orthorhombic ordered In₀.₅Ga₀.₅ in Aem2 (+2.4% [001] uniaxial strain, lateral dimensions fixed) was studied in r²SCAN, where its avg. NN distance r_NN equals 2.714 Å, its minimum first-shell coordination distance d_min of In equals 2.836 Å and its longest In bond length in the first coordination shell equals 3.182 Å.
Within MACE-MPA-0 (machine-learned potential), cubic Si₄GeC₃ in P-43m (+2% strain applied along the [111] axis) is found to have a strain energy per atom of 4.027 meV per atom and a tension-positive uniaxial stress of 5.033 GPa.
Ti3Mo3C4Si2 in P3m1 (-0.8% biaxial strain in the (0001) plane) was studied in GGA-PBEsol, where its strain component in the direction normal to (0001) equals 0.755 %.
Within GGA-PBEsol, zinc-blende indium nitride (-1.5% strain applied along the [110] axis) is found to have a lowest optical-branch frequency at the BZ center (negative for an imaginary mode) of 451.7 cm-1.
rhombohedral Zr₂Hf₂C₃N in R3m (+1.5% strain applied along the [0001] axis) was studied in GGA-PBE, where its mean lateral strain ε_lat equals -0.291 %.
W4S3Se5 in P3m1 (-1% biaxial strain in the (0001) plane) was studied in GFN1-xTB (tight binding), where its volume equals 17.8 Å³ per atom.
tetragonal NaLiO in P4/nmm (-0.8% (001) biaxial strain) was studied in GW (G0W0@LDA), where its theoretical E_g^dir equals 6.035 eV.
tetragonal NdOI in P4/nmm was studied in GGA-PBEsol, where its ρ_calc equals 6.532 g/cm3, its avg. NN distance r_NN equals 2.658 Å, its unit-cell parameter a equals 4.004 Å, its unit cell dimension c equals 9.107 Å and its mean distance between the iodine site and the 18 closest atoms equals 3.885 Å. As measured, it has a = 4.056, c = 9.183 Å (PbFCl type).